Calculated properties

indium vanadate (Pnc2, No. 30), neutral In antisite on the vanadium site, 24-atom cell | DFT-PBEsol | total spin magnetic moment of the cell: 2 μB | highest spin magnetic moment among all atomic sites: 0.212 μB
InGa6P7 (R3, No. 146), neutral P vacancy (site 3 of 3), 28-atom cell | PBEsol+D3(BJ) (remark: doubtful: the moment doesn't fit the electron count, so bands are partly filled on this k-mesh) | total spin magnetic moment of the cell: 0.777 μB | highest spin magnetic moment among all atomic sites: 0.051 μB
α-nickel molybdate, Li atom occupying a Mo lattice site (site 1 of 2), 1 in 4 | N12 | total spin magnetic moment of the cell: 7.001 μB | highest spin magnetic moment among all atomic sites: 1.444 μB
ZrTaO4 (P-1, No. 2), Ti atom occupying a Zr lattice site, 1 in 6 | DFT-PBEsol (remark: doubtful) | total spin magnetic moment of the cell: 1.079 μB